Simulation summary

Formula, Space group, Method, Remark, Energy relative to the P21/c order [meV/atom]
ordered Sn0.5Ge0.5Se, "P21/m, monoclinic", HSE06, doubtful: it includes the strain energy of another functional's geometry, 8.381
titanium tantalum oxide TiTaO4, "Pnc2, orthorhombic", r²SCAN, doubtful, 5.872
ScNb2O6, P21, optB88-vdW, doubtful: it includes the strain energy of another functional's geometry, 2.858